Simulation summary

According to hybrid DFT (HSE06), As on the F site in fluorite calcium fluoride (remark: a further charge may be stable) has a minimum stable charge state of -2 e.
At the hybrid DFT (HSE06) level, a Cr interstitial in tellurium-I (remark: a lower state may be missing; a further charge may be stable; this method missed its lab check) shows a minimum stable charge state of 0.00 e.
According to r2SCAN+rVV10 with HSE06 band edges, Fe on the Al site in aluminum antimonide (remark: a charge may not be stable; this method missed its lab check) has a minimum stable charge state of -2 e.
According to r2SCAN with HSE06 band edges, Hf at a substitutional site in silicon has a minimum stable charge state of 0.00 e.